We ran LDA on wurtzite AlN with Ca on 16.7% of the cation sites and Ta on 8.33% of the cation sites (stress-free, one quasi-random Al36Ca8Ta4N48 cell, single domain) (remark: the same calculation in r2SCAN+rVV10 missed its lab check) and found that its piezoelectric constant d33 is 13.0 pm/V, its piezoelectric constant d31 is -5.1 pm/V, its piezoelectric constant d15 is -5.4 pm/V and its piezoelectric constant d33,f of a clamped film (along c) is 7.88 pm/V.

When the reaction SiH2OC(CH3)(CHC(CH3)(O))* → SiHOC(CH3)(CHC(CH3)(O))* + H* on Ir(211) is calculated with r2SCAN+rVV10//rev-vdW-DF2 (remark: the same calculation in rev-vdW-DF2 missed its lab check; a pose with a barely broken bond is lower; the saddle is mainly another motion than the bond's breaking), the activation barrier from the adsorbed reactant is 0.21 eV.

We ran LAK on r2SCAN+rVV10 geometries on 2H-MoSe2 (P63/mmc) with V on 12.5% of the Mo sites (2.0×10²¹ cm⁻³) (bulk layered crystal, periodic array of neutral dopants, at the undoped r2SCAN+rVV10 lattice, no spin-orbit coupling) (remark: not checked against measurements) and found that its band velocity relative to the undoped band's (corrected for the array's band folding, at the Fermi surface) is 0.97, its spectral weight kept by the unfolded band (at the Fermi surface) is 81 %, its share of the band on V (at the Fermi surface) is 15 % and its share of the band on the replaced atom before doping (at the Fermi surface) is 9.4 %.

We ran r2SCAN on r2SCAN+rVV10 geometries on a proton bound to O at the head-to-tail 90° domain wall on (101) in tetragonal PbTiO3 (charge +1, defect at (0.5, 0, 0.5) of the non-polar parent's cell, one defect per 89 Å² of wall) (remark: not checked against measurements; the periodic cell distorts the wall's potential step; uncorrected for its images' field, which can attract the wall; a lower bound) and found that its highest overall climb for the wall to pass the defect (easier direction) is 0.160 eV and its highest overall climb for the wall to pass the defect (harder direction) is 0.179 eV.

We ran HSE06 on the hydrogen–nitrogen complex (Hᵢ–Nᵢ) in wurtzite aluminium nitride (most stable configuration of each charge state) (remark: not checked against measurements) and found that its change in formation energy at a hydrostatic volume change of -1.5% (charge -2, Fermi level at the valence band top) is 257 meV, its change in formation energy at a hydrostatic volume change of +1.5% (charge -2, Fermi level at the valence band top) is -255 meV, its change in formation energy at -2% biaxial strain in the (001) plane (charge -2, Fermi level at the valence band top) is 886 meV, its change in formation energy at +2% biaxial strain in the (001) plane (charge -2, Fermi level at the valence band top) is -921 meV, its change in formation energy at -1% strain under uniaxial stress along [100] in the most favourable orientation (charge -2, Fermi level at the valence band top) is 167 meV and its change in formation energy at +1% strain under uniaxial stress along [100] in the most favourable orientation (charge -2, Fermi level at the valence band top) is -170 meV.

When atomic H adsorbed on Ru(0001) precovered with 1.9 chd per nm² (1.59 nm² cell, chd: 1,3-cyclohexadiene) is calculated with optB88-vdW//rev-vdW-DF2 (remark: the same calculation in rev-vdW-DF2 missed its lab check on clean surfaces), the formation energy (against H2(g)) is -0.50 eV.

When the coherent twin boundary on (111) in C [Fd-3m] (under 3% tensile strain along the plane's normal, counting the work against that constant stress) is calculated with r2SCAN, the expansion normal to the fault is 0.025 Å.

We ran PBEsol on Ta2NiS5 [Cmcm] (r2SCAN structure, axes a < b < c) (remark: without dispersion, so weakly bound layers or chains may lie too far apart; it has a gap, or nearly one, in some functional, so may be no metal) and found that its product ρλ of resistivity and mean free path (constant mean free path, along a) is 60.5 ×10⁻¹⁶ Ω m², its product ρλ of resistivity and mean free path (constant mean free path, along b) is 1410 ×10⁻¹⁶ Ω m², its product ρλ of resistivity and mean free path (constant mean free path, along c) is 323 ×10⁻¹⁶ Ω m² and its product ρλ of resistivity and mean free path (constant mean free path, from the conductivity's mean over directions) is 148 ×10⁻¹⁶ Ω m².

When MoOBr₂ adsorbed on Si-terminated t-MoSi₂(112) is calculated with rev-vdW-DF2 (remark: some starts fell apart, so it may be short-lived), the Mo-O bond length within the adsorbate is 2.07 Å.

When Sn on Al's site in NiAl [Pm-3m] is calculated with PBEsol (remark: not checked against measurements), the formation energy relative to that of Sn's most stable site (extreme Ni-rich limit, where a native defect costs no energy) is 0.00 eV, the formation energy relative to that of Sn's most stable site (extreme Al-rich limit, where a native defect costs no energy) is 0.00 eV and the formation energy relative to that of Sn's most stable site (chemical potentials midway between their two extremes) is 0.00 eV.

When the etch step (*Si)2(*SiH)SiF + H2O2(g) → (*Si)2SiF(OH) + *SiH(OH) (H2O2 breaking the Si-Si dimer bond) on Si(100)-(2×1), with one H on each dimer atom (1.18 nm² cell) is calculated with rev-vdW-DF2//r2SCAN+rVV10 (remark: r2SCAN+rVV10 missed its lab check on barriers; a higher saddle may lie on the way; a lower path may exist; a structure isn't fully relaxed; other bonds change too), the activation barrier (from an intermediate) is 1.87 eV, the transition-state energy (relative to the separated reactants) is 0.63 eV and the reverse barrier (from an intermediate) is 6.06 eV.

When dissociative electron attachment to gas-phase ZrF₄(AsH₃) yielding F⁻ and ZrF₃(AsH₃) is calculated with PBE0-D3(BJ)//ωB97X-D3(BJ) (remark: not checked against measurements), the thermochemical threshold energy at 0 K is 3.33 eV.

When Al occupying W sites at the coincidence-lattice interface of tetragonal WSi₂(110) against Ti-terminated TiN(111) (one solute per 0.71 nm² of interface, lattice-matched at 4:9 surface cells with a 0.2° twist, mismatch strain of 1.2% and 0.4% taken up by TiN) is calculated with RPBE (remark: not checked against measurements; an idealized interface, with no sites tried inside the TiN), the segregation energy from a substitutional site in bulk WSi2 (negative if bound) (most stable site) is -2.22 eV.

We ran transition-state theory on optB88-vdW//r2SCAN+rVV10 on the reaction HfCpCl3 → C5H4Cl3Hf* + H* (by C-H scission; HfCpCl3 = trichloro(cyclopentadienyl)hafnium) at a full inhibitor layer of butanethiol (bound by BuSH → C4H9* + S* + ½ H2; 2.7 per nm²) on bare W(110) (1.48 nm² cell, gas at 10 Pa) (remark: not checked against measurements; assumes that the H is carried off; the inhibitors move aside, over an unknown barrier; with estimated vibrations) and found that its log10 of the net rate per site in s⁻¹, ignoring competing reactions (150 °C) is -6.2, its log10 of the net rate per site in s⁻¹, ignoring competing reactions (250 °C) is -5.4 and its log10 of the net rate per site in s⁻¹, ignoring competing reactions (350 °C) is -4.8.

We ran r2SCAN+rVV10 on a single Ti adatom on two layers of pseudomorphic Ti on Ta(110) (remark: not checked against measurements; the added element's arrangement is assumed) and found that its hopping diffusion barrier in the easiest direction is 0.235 eV and its hopping diffusion barrier in the second easiest direction is 0.319 eV.

When silicon incorporated on the zirconium sublattice in monoclinic zirconium(IV) oxide (total magnetization (μB): 1 for q = +1, 0 for q = 0, metastable minimum for q = 0) is calculated with DD-r2SCAN (remark: it has rearranged away from the named sites; such values missed their lab check), the emission width at 0 K (electron capture at charge +1) is 0.61 eV.

We ran PBEsol (partly with r2SCAN force constants) + T-matrix on La on In's site in bixbyite In2O3 [Ia-3] (C2-symmetric In site, neutral) (remark: not checked against measurements) and found that its resonant phonon-scattering frequency is 2.1 THz.

When the gas-phase dissociation WFCl5 → WCl5 + F is calculated with PBE0-D3(BJ)//ωB97X-D3(BJ) (remark: not checked against measurements), the bond dissociation energy at 0 K is 3.72 eV.

We ran transition-state theory on rev-vdW-DF2//r2SCAN+rVV10 on the reaction SiHCl3(g) → SiHCl2* + Cl* (dissociative adsorption) at the two atoms of one dimer (bare Si and bare Si) on Si₀.₅Ge₀.₅(001) 2×1 surface with spectator H adatoms away from the reaction site, its in-plane lattice fixed to that of Si (−2.0% strain) (surface cell area 2.36 nm²) (remark: r2SCAN+rVV10 missed its lab check on barriers; one random arrangement of the alloy) and found that its log10 of the rate of crossing the barrier in s⁻¹ (from the gas at 1 Torr, per free site, 400 °C) is 1.4, its log10 of the rate of crossing the barrier in s⁻¹ (from the gas at 1 Torr, per free site, 600 °C) is 1.4, its log10 of the rate of crossing the barrier in s⁻¹ (from the gas at 1 Torr, per free site, 800 °C) is 1.5, its log10 of the rate of crossing the barrier in s⁻¹ (from the gas at 1 Torr, per free site, 1000 °C) is 1.5, its log10 of the rate constant of crossing the barrier in s⁻¹ (from the adsorbed state, 400 °C) is 9.7 and its log10 of the rate constant of crossing the barrier in s⁻¹ (from the adsorbed state, 600 °C) is 10.2.

When the gas-phase dissociation CoCl2(NH2) → CoCl2 + NH2 is calculated with r2SCAN-D4//ωB97X-D3(BJ) (remark: not checked against measurements), the bond dissociation energy at 0 K is 1.93 eV.

When w-Zn₀.₆₇Mg₀.₃₃O with 2.08% Ge and 2.08% compensating vacancies on the cation sublattice (stress-free, Zn₃₀Mg₁₆GeO₄₈ SQS supercell, one configuration) is calculated with PBEsol (remark: not checked against measurements), the electromechanical coupling kt² is 11.4 %.

When the reaction Al(CH3CH(CH2)CH3)2(acac)* → Al(CH3CH(CH2)CH3)2* + acac* on Al-terminated RuAl(100) (acac: acetylacetonate) is calculated with optB88-vdW//rev-vdW-DF2 (remark: this method puts whole depositions too far uphill), the reaction energy (each species adsorbed separately) is 1.65 eV.

When a Ga atom (bonded to 4 O at 1.83 to 1.95 Å) in In-Ga-O in the amorphous phase (In:Ga at. ratio 1:5) (defect-free, melt-quenched sample 2) is calculated with LAK on r2SCAN geometries (remark: such values missed their lab check; a learned potential made the glass), the quadrupole coupling C_Q of ⁷¹Ga is 22.0 MHz.

We ran HSE06 on r2SCAN geometries on an In atom (bonded to 6 O at 2.07 to 2.24 Å) in amorphous InGaZnO4 of low density (5.24 g/cm³) (defect-free, quenched sample 1) (remark: such values missed their lab check, which had only other elements; a learned potential made the glass) and found that its quadrupole coupling C_Q of ¹¹⁵In is 195 MHz.